Calculations on NO adsorbed on bare W(110) (coverage 0.88 per nm², intact) with r2SCAN+rVV10 (remark: at best metastable, as a reacted form is lower in r2SCAN+rVV10) yield a shortest N-W bond length between adsorbate and surface of 2.02 Å, a shortest O-W bond length between adsorbate and surface of 1.96 Å and a maximum change in N–O bond length upon adsorption of 0.296 Å.